Task: estimate the PBEsol result for ZrTiGe4 (No. 22) (1 + 1 superlattice).
Answer: V/N 16.6 Å3/atom

Task: estimate the MACE-MPA-0 (machine-learned potential) result for BaSrMg4Cu2In2 (No. 99) (1 + 1 superlattice).
Answer: V/N 26.5 Å3/atom

Task: estimate the PBEsol result for CrTi2HfC4 (No. 8).
Answer: heat of formation -0.63 eV/atom

Q: What does MS-PBEl give for RbKCu2C4 (No. 115) (1 + 1 superlattice)?
A: The effective mass of electrons is 0.47 m₀.

Q: What does PBEsol give for NpAlGa (No. 191) (2 + 2 superlattice)?
A: The heat of formation is -0.04 eV/atom.

Q: What does LDA give for In2SeSH2 (No. 6) (2 + 2 superlattice) (remark: doubtful: it relaxed to a cell whose proportions differ from the given one's by over 8%)?
A: The hole effective mass (harmonic mean over directions) is 0.994 m₀.

Q: What does PBEsol give for K2ScInO4 (No. 164) (1 + 1 superlattice)?
A: The hole effective mass (harmonic mean over directions) is 1.185 m₀ and the optical transition energy (median) is 8.042 eV.

Q: What does HSE06 give for ScAlTe3 (No. 44) (1 + 1 superlattice) (remark: doubtful)?
A: The effective mass of electrons is 1.26 m₀.

Q: What does r2SCAN give for Cr4In (No. 87) (remark: not the ground state; doubtful)?
A: The optical reflectance for 589 nm light is 63.03 %, the n(589 nm) is 5.108, the n(193 nm) is 1.705 and the optical constant k at λ = 193 nm is 2.172.

In experiments on Cu0.75Ni0.25 (alloy, Fm-3m), the band gap is 0 eV (metallic, no gap).
Q: What does LAK give for NiCu3 (I4/mmm)?
A: The calculated electronic band gap is 0.00 eV.

Task: estimate the SevenNet-l3i5 (machine-learned potential) result for BaSrPb2Br2 (No. 160) (1 + 1 superlattice).
Answer: V/N 37.5 Å3/atom

Q: What does r2SCAN give for Pd4TeS (No. 187) (1 + 1 superlattice)?
A: The V/N is 17.8 Å3/atom.

Task: estimate the r2SCAN result for ScInNb2O8 (No. 4) (2 + 2 superlattice).
Answer: heat of formation -2.87 eV/atom

Q: What does PBEsol+DMFT give for FeB-type titanium monosilicide (No. 62)?
A: The largest long-lived d-shell local moment in the paramagnetic state is 0.059 Bohr magnetons, the largest instantaneous d-electron local moment is 1.638 Bohr magnetons and the mass enhancement factor is 1.141.

Q: What does LAK give for HfTiNi3CuGa2 (P3m1) (1 + 1 superlattice)?
A: The D(E) averaged from about 0.4 eV below to about 0.4 eV above EF is 0.463 states/eV per atom.

Task: estimate the LDA result for MgAs2 (I4122).
Answer: bulk modulus B 44 GPa